First-principles data

pristine Ir(111), O atom (bonded to 3 Ir of the surface; one of 2 alike) of the adsorbed product of the step O2 → O* + O* (O2 dissociates at its O-O bond), coverage = 0.98/nm2 by r²SCAN+rVV10 (remark: the product may have lower forms) -> closest O–Ir contact distance to the surface 2.02 Å, longest O–Ir bond length to the surface 2.06 Å, vertical distance above the highest heavy atom of the adsorbate-free surface 1.3 Å